Simulation summary

Q: What does r2SCAN+rVV10 and r2SCAN give for TmAgTe2 in P-421m, No. 113 (remark: signs depend on the cell's orientation)?
A: The piezoelectric constant e14 is -0.10 C m⁻² and the piezoelectric constant e36 is -0.54 C m⁻².

Task: estimate the r2SCAN+rVV10 and r2SCAN result for CuIn3P2Te2 in P-4m2, No. 115 (remark: signs depend on the cell's orientation).
Answer: piezoelectric constant e15 0.01 C m⁻² and piezoelectric constant e31 0.00 C m⁻²

Task: estimate the r²SCAN result for Ca2NbO3N in Cmc21 (remark: signs depend on the cell's orientation).
Answer: piezoelectric constant e15 -0.04 C m⁻², piezoelectric constant e24 0.43 C m⁻², piezoelectric constant e31 -0.32 C m⁻², piezoelectric constant e32 0.58 C m⁻² and piezoelectric constant e33 2.12 C m⁻²

Task: estimate the r2SCAN+rVV10 and r2SCAN result for Ag2SiSe3 in Cmc21, No. 36 (remark: signs depend on the cell's orientation).
Answer: piezoelectric constant e15 -0.15 C m⁻², piezoelectric constant e24 -0.17 C m⁻², piezoelectric constant e31 -0.25 C m⁻², piezoelectric constant e32 -0.16 C m⁻² and piezoelectric constant e33 -0.16 C m⁻²